| compound | space group | theory | net magnetic moment [μB per atom] |
|---|---|---|---|
| ZrTiCl2 | P3m1 | rev-vdW-DF2 | 0.00 |